Computed values

(Sr, Hf) co-substituted perovskite BaTiO3 (2 Sr on Ba sites and 2 Hf on Ti sites per 8 formula units), solid solution modeled by a single SQS, zero applied stress, Cm space group, a ≤ b ≤ c in pseudocubic notation by r²SCAN+rVV10 (remark: not checked against measurements; the cell is polar, so this may be a frozen ferroelectric's response; includes local shifts around the defects) => polarization P from ionic displacements and formal charges 20.2 μC cm⁻²
anatase-type TiO2 with Ti-site co-doping by 1 Lu and 1 Ta per 16 formula units, zero-stress geometry in Pm, lowest-energy atomic arrangement found, directions of the perfect anatase cell, taking a ≤ b by r²SCAN+rVV10 (remark: not checked against measurements; the cell is polar, so this may be a frozen ferroelectric's response; includes local shifts around the defects) => polarization P from ionic displacements and formal charges 1.2 μC cm⁻²
(Ba, Hf) co-substituted perovskite SrTiO3 (1 Ba on Sr sites and 1 Hf on Ti sites per 8 formula units), one quasi-random cell, stress-free, space group R3, pseudocubic axes a ≤ b ≤ c by r²SCAN+rVV10 (remark: not checked against measurements; the cell is polar, so this may be a frozen ferroelectric's response; omits the quantum motion that keeps real SrTiO3 non-polar; includes local shifts around the defects) => polarization P from ionic displacements and formal charges 15.6 μC cm⁻²
rutile TiO2 with 2 La_Ti and 1 V_O per 8-f.u. cell, lowest-energy configuration found, (110) film epitaxially strained to SnO2, space group P1, axes of the ideal rutile cell with a ≤ b by DFT-LDA (remark: not checked against measurements; the rutile cell is probably only metastable; the rutile cell is partly reconstructed; functionals disagree on how polar it is; for one orientation of the dopants; the film keeps a shear from its dopants' order; undoped rutile TiO2 comes out much too soft; includes local shifts around the defects) => polarization P from ionic displacements and formal charges 11.6 μC cm⁻²
anatase-type TiO2 with Ti-site co-doping by 1 Be and 2 Sb per 16 formula units, most favorable arrangement found, P1 symmetry, no external stress, a ≤ b in the ideal anatase frame by GGA-PBEsol (remark: not checked against measurements; the cell is polar, so this may be a frozen ferroelectric's response; includes local shifts around the defects) => polarization P from ionic displacements and formal charges 7.8 μC cm⁻²